Computed values

Compound, Space group, System, Theory, Average outward breathing displacement of the defect's nearest neighbours [Å], Greatest distance moved by any host atom [Å]
RbMg4Sb3, "R-3m, rhombohedral", "point defect V_Sb[0] (4-fold site), cell size N_atoms = 32", DFT-r2SCAN, 0.018, 0.381
ordered Ge0.75Si0.25, "P21/m, monoclinic", "point defect Ge_Si[0], cell size N_atoms = 32", DFT-r2SCAN, 0.039, 0.041
Sc2ZrPd, "P4/mmm, tetragonal", "point defect Pd_Zr[0], cell size N_atoms = 32", DFT-r2SCAN, -0.042, 0.154
ordered Hf0.5Ti0.5O2, "P21, monoclinic", "point defect Hf_Ti[0], cell size N_atoms = 24", DFT-r2SCAN, 0.055, 0.141
Ni5GeSi, "P4/mmm, tetragonal", "point defect V_Ge[0], cell size N_atoms = 28", DFT-r2SCAN, -0.034, 0.041
Hf2Zr2TiN5, I4mm, "neutral Hf vacancy (site 1 of 2), 50-atom cell", DFT-r2SCAN, 0.110, 0.128
In3GaP3Sb, Amm2, "neutral P vacancy (next to 1 Ga and 3 In), 32-atom cell", DFT-r2SCAN, -0.144, 0.641
Fe2Pd3Ni3, "Pmmm, orthorhombic", "point defect Ni_Pd[0] (next to 4 Fe, 6 Ni and 2 Pd), cell size N_atoms = 32", DFT-PBEsol, -0.050, 0.062
AgInGa2, "P4/mmm, tetragonal", "point defect In_Ag[0], cell size N_atoms = 32", DFT-r2SCAN, 0.096, 0.207
SrCuBiSe3, "P-1, triclinic", "point defect V_Se[0] (5-fold site), cell size N_atoms = 36", DFT-r2SCAN, -0.071, 0.369
Ba3ZrRu2O9, "P63/mmc, hexagonal", "point defect V_Ba[0] (site 2 of 2), cell size N_atoms = 30", DFT-r2SCAN, 0.027, 0.144
NbW2SnS8, "P3m1, trigonal", "point defect V_S[0] (site 1 of 8), cell size N_atoms = 36", r2SCAN+rVV10, 0.011, 0.117
MnTiF6 (manganese hexafluorotitanate), "R-3, rhombohedral", "point defect V_F[0], cell size N_atoms = 32", DFT-r2SCAN, 0.117, 0.403
Ti8PdSi2Sb4, "C2, monoclinic", "point defect V_Si[0], cell size N_atoms = 30", DFT-r2SCAN, -0.040, 0.126
ordered Ti2Sn0.5Si0.5N, "P-6m2, hexagonal", "point defect Sn_Ti[0] (site 2 of 2), cell size N_atoms = 32", DFT-r2SCAN, 0.124, 0.150
Pt3Cu5, "R-3m, rhombohedral", "point defect Pt_Cu[0] (site 2 of 3), cell size N_atoms = 32", DFT-r2SCAN, 0.032, 0.043